DFT results

formula; case; method; remark; result
gas-phase reaction Mo(CO)5 + Si(OH)2(OSiH3)2 → MoH(OSi(OH)(OSiH3)2)(CO)5; "second reactant: a molecular model of a geminal silanol; surface modeled: silica"; ωB97X-D3(BJ); -; q_Hirshfeld(Mo) in the product 0.33 e
addition MoOCl4(g) + BH3(g) → MoH(BH2O)Cl4(g); -; ωB97X-D3(BJ); a species has a lower, rearranged form; "q_Hirshfeld(Mo) in the product 0.73 e; q_Hirshfeld(B) in the product 0.22 e"
gas-phase reaction between MoF5 and SiCl2 yielding the insertion product Mo(SiCl2F)F4; -; ωB97X-D3(BJ); -; "q_Hirshfeld(Mo) in the product 0.84 e; q_Hirshfeld(Si) in the product 0.31 e"
addition MoO2F2(g) + HCHO(g) → Mo(HCOO)(OH)F2(g); -; ωB97X-D3(BJ); -; "q_Hirshfeld(Mo) in the product 0.89 e; q_Hirshfeld(C) in the product 0.20 e"
gas-phase reaction MoOF4 + C6H5OH → Mo(OC6H5)(OH)F4; "second reactant: a molecular model of a phenolic hydroxyl; surface modeled: an oxidised carbon mask, or a resist"; ωB97X-D3(BJ); -; q_Hirshfeld(Mo) in the product 1.06 e
gas-phase oxidative addition MoCp2 + H2O → MoHCp2(OH); -; ωB97X-D3(BJ); -; q_Hirshfeld(Mo) in the product 0.49 e
gas-phase reaction MoOF4 + Si(OOH)(OSiH3)3 → Mo(OOSi(OSiH3)3)(OH)F4; "second reactant: a molecular model of a hydroperoxide; surface modeled: silica"; ωB97X-D3(BJ); -; q_Hirshfeld(Mo) in the product 1.07 e